Computed values

We ran PBEsol on r²SCAN geometries on Fe migration by the vacancy mechanism in MoP (P-6m2) (on Mo's site, paired with a vacancy of Mo) and found that its transition-state iron magnetic moment is 1.11 μB.
We ran TASK on interstitial O atom in the vicinity of the a-Al$_2$O$_3$/a-SiO$_2$ interface (host a-SiO$_2$, depth from interface 1: 5.5 Å, bonded neighbors: 2 Si at q = +1, 2 Si at q = -2) (remark: one site in one model; shallow levels aren't counted; includes a wider rearrangement of the stack; the defect moves or rebonds away from this site; its depth differs with its charge) and found that its lowest-formation-energy charge state with the Fermi level at the valence band edge of amorphous Al$_2$O$_3$ is 0.00 e and its thermodynamically stable charge state for E$_F$ at the a-Al$_2$O$_3$ CBM is -2 e.
We ran DFT-r2SCAN on the C$_{O}$-Sn$_{Hf}$ associate in monoclinic hafnia (P2$_1$/c) (3-coordinate O site, mean O–Hf bond length 2.08 Å, spin-only moments 0 μB (charge +2) and 1 μB (charge +1), charge +1 in a higher-lying local minimum) (remark: it has rearranged away from the named sites; one charge is never the lowest (negative U); the host also self-traps holes; such values missed their lab check) and found that its free-to-bound emission linewidth at 0 K (hole capture in charge state +1) is 0.47 eV.
When H migration toward the Al/Ru-terminated (110) face of RuAl from just beneath it (at 10.5 H nm⁻² (8 in the cell), for the most weakly bound atom with the others left on the surface: lowest-energy site down to 2.15 Å → lowest-energy surface site, tunneling ignored) is calculated with BEEF-vdW + harmonic transition-state theory on rescaled rev-vdW-DF2 geometries and vibrations (remark: not checked against measurements), the log₁₀(k/s⁻¹) at 200 °C is 13.0, the log₁₀(k/s⁻¹) at 300 °C is 13.1 and the log₁₀(k/s⁻¹) at 400 °C is 13.1.
We ran ωB97M-V//ωB97X-D3(BJ) on the gas-phase dissociation SnH3(hmds)⁻ → SnH3⁻ + hmds (hmds: bis(trimethylsilyl)amido) (remark: not checked against measurements) and found that its ΔE$_{diss}$(0 K) is 1.67 eV.
We ran DFT-PBEsol on zinc blende Zn0.67Mg0.33O with Se on 8.33% of the anion sites (stress-free, one quasi-random Zn32Mg16O44Se4 cell) (remark: not checked against measurements) and found that its a is 4.637 Å.
When an O atom (bonded to 1 In and 2 Ga; 2.79 Å from the defect) at an O vacancy (charge +2; the missing O was bonded to 3 Ga; nearest metals Ga at 2.2 Å, Ga at 2.6 Å, Ga at 2.9 Å, Ga at 3.1 Å and Ga at 3.1 Å) in amorphous indium-gallium oxide (1:5 In:Ga) is calculated with DFT-r2SCAN (remark: such values missed their lab check; a learned potential made the glass), the ¹⁷O quadrupolar coupling constant C_Q is 5.78 MHz and the electric-field-gradient (EFG) asymmetry η is 0.62.
We ran TASK on r²SCAN geometries on gallium-doped diamond (Fd-3m, 0.781% of C sites substituted, 1.4×10²¹ cm⁻³) (periodic dopants in charge state q = 0, undoped lattice parameters from r2SCAN, w/o SOC) (remark: not checked against measurements; its carriers are neither clearly free nor bound; the valence band edge is ill-defined) and found that its doping-induced shift of the lowest level of the split valence band edge (minority spin) is -0.616 eV, its minority-spin spectral weight of the lowest level of the split valence band edge is 39 %, its doping-induced shift of the second-lowest level of the split valence band edge (minority spin) is 0.534 eV and its spectral weight of the second-lowest-energy component of the split valence band maximum in the minority-spin channel is 58 %.
We ran ωB97X-D3(BJ) on the Mo(NH$_2$)Cl$_4$···NH$_3$ precursor complex on the gas-phase protolysis pathway to Mo(NH$_2$)$_2$Cl$_3$ + HCl (calculated as a doublet) and found that its Mo-Cl internuclear distance for the bond broken in going from reactants to products is 2.30 Å, its MBO of the Mo–Cl bond that breaks in the reaction is 1.05, its H-N internuclear distance for the bond broken in going from reactants to products is 1.02 Å, its MBO of the H–N bond that breaks in the reaction is 0.96, its Mo–N distance (bond formed in the reaction) is 2.31 Å and its Mayer bond order of the Mo–N bond formed in the reaction is 0.43.
We ran DFT-r2SCAN on tetragonal titanium aluminide (P4/mmm) (L1_0 structure under [001] compression, free to relax in all other stress components) (remark: past the first instability in r2SCAN) and found that its stored elastic energy at 12% strain in compression is 73.1 meV/atom and its stored elastic energy at 14% strain in compression is 94.7 meV/atom.
When the reaction Hf* + THF(g) → Hf(THF)* at a top Hf atom (originally bonded to 6 F; already out on the surface, 6.3 Å from its lattice site) on HfO$_2$($\bar{1}$11) (monoclinic, fluorinated surface, 18.3 F/nm²) (1.31 nm² cell of a rebuilt version of the surface) is calculated with rev-vdW-DF2//r²SCAN+rVV10 (remark: not checked against measurements; a state may be metastable; the surface has many rebuilt forms, and lower ones may exist; the surface is metastable, as it has a lower form), the reaction energy for uptake of the ligand is -1.38 eV.
When the reaction Ir(cod)(Cp)* → Ir(cyclo[CCHCHCHCH])(cod)* + H* on Ir(211) precovered with 5.5 H per nm² (1.82 nm² cell, cod: 1,5-cyclooctadiene) is calculated with r²SCAN+rVV10//rev-vdW-DF2 (remark: the same calculation in rev-vdW-DF2 missed its lab check on clean surfaces' barriers; the barrier may be far too high, as the path may not begin at the reactant's lowest pose; the clean surface's value is doubtful), the ΔE$_{TS}$ relative to the clean surface (gas-phase reference for both) is 0.88 eV.